First-principles data

PET-OMat-S (machine-learned potential) predicts that RuRhCo2 [P4/mmm] has an elastic tensor component C44 of 176.5 GPa, a Voigt-Reuss-Hill Poisson ratio ν_VRH of 0.216, a polycrystalline P-wave velocity of 5.532 km/s, a polycrystalline transverse sound velocity of 3.331 km/s and a Debye temperature Θ_D from the average sound velocity of 475.2 K.
PBE predicts that Be3MgO4 [I-42m] has a CBM effective mass of 0.47 m_e.